DFT results

PtTe3Y4 in Cmmm, No. 65 | r2SCAN+rVV10 | shear elastic modulus: 33.1 GPa | E: 84.3 GPa | Poisson's ratio: 0.27 | density ρ: 6.85 g/cm^3 | bulk modulus B: 62.3 GPa | A^U: 1.0